Computed values

The reaction H2(g) + Cl* → H* + HCl(g) (exchange with a surface group; the two bonds swap partners) at a surface Si atom on Cl-covered Si(111) (1.15 nm² cell) was studied in transition-state theory on r2SCAN+rVV10 (remark: not checked against measurements; a higher saddle may lie on the way), where its log10 of the reaction rate per free site in s⁻¹ from the gas at 1 Torr and 400 °C equals -12.8, its log10 of the reaction rate per free site in s⁻¹ from the gas at 1 Torr and 600 °C equals -8.9, its log10 of the reaction rate per free site in s⁻¹ from the gas at 1 Torr and 800 °C equals -6.5 and its log10 of the reaction rate per free site in s⁻¹ from the gas at 1 Torr and 1000 °C equals -4.8.
The etch step (*O)2Si(OH)2 + H2O(g) → (*O)Si(OH)3 + *OH (H2O breaking the Si-O back bond, with a neighbouring group of the surface as the proton's relay; once the site has reacted with 1 H2O) on amorphous SiO2 with 4.1 OH per nm² (at the Si that starts bonded to O at 1.62, O at 1.63, O at 1.63 and O at 1.64 Å, whose 1.64 Å bond breaks, 1.45 nm² cell) was studied in transition-state theory on r2SCAN+rVV10 (remark: this method missed its lab check on barriers; one patch of a glass that a learned potential made; one site of one small amorphous model; the surface is metastable, as it has a lower form), where its log10 of the reaction rate per free site in s⁻¹ from the gas phase at 1 Torr and 250 °C equals -11.7, its log10 of the reaction rate per free site in s⁻¹ from the gas phase at 1 Torr and 600 °C equals -5.9, its log10(k/s⁻¹) for barrier crossing from the adsorbed state at 25 °C equals -23.9, its log10(k/s⁻¹) for barrier crossing from the adsorbed state at 250 °C equals -7.9 and its log10(k/s⁻¹) for barrier crossing from the adsorbed state at 600 °C equals 0.5.
The etch step Cl2(g) → Cl (held as an anion, near the surface but with no covalent bond to it) + Cl (on the site's own Si and its neighbour Ge), with the surface's Si-Ge (the named bond) parted (the first reaction of Cl2 near the Si-Ge dimer bond of (*Ge)(*GeCl)(*Si)SiCl) on Si$_{0.5}$Ge$_{0.5}$(100)-(2×1), with one Cl on each dimer atom (periodic surface cell, 1.22 nm² in area) was studied in transition-state theory on rev-vdW-DF2//r2SCAN+rVV10 (remark: r2SCAN+rVV10 missed its lab check on barriers; another bond may react more easily; one random arrangement of the alloy), where its log10 of the reaction rate per free site (s⁻¹) from the gas at 1 Torr and 25 °C equals -2.5, its log10 of the reaction rate per free site (s⁻¹) from the gas at 1 Torr and 250 °C equals -0.4, its log10 of the reaction rate per free site (s⁻¹) from the gas at 1 Torr and 600 °C equals 0.9, its log10(k/s⁻¹) from the adsorbed state at 25 °C equals 4.5 and its log10(k/s⁻¹) from the adsorbed state at 250 °C equals 7.7.
Within transition-state theory on rev-vdW-DF2//r2SCAN+rVV10, the etch step (*Ge)2(*GeH)GeH + HF(g) → (*Ge)2GeHF + *GeH2 (HF breaking the Ge-Ge dimer bond) on (100) germanium with a 2×1 dimer reconstruction and every dimer atom singly H-terminated (simulation box with 1.28 nm² in-plane area) (remark: r2SCAN+rVV10 missed its lab check on barriers) is found to have a log10 of the reaction rate per free site in s⁻¹ from the gas phase at 1 Torr and 25 °C of -14.4, a log10 of the reaction rate per free site in s⁻¹ from the gas phase at 1 Torr and 250 °C of -6.7, a log10 of the reaction rate per free site in s⁻¹ from the gas phase at 1 Torr and 600 °C of -2.5 and a log10(k/s⁻¹) for barrier crossing from the adsorbed state at 25 °C of -7.8.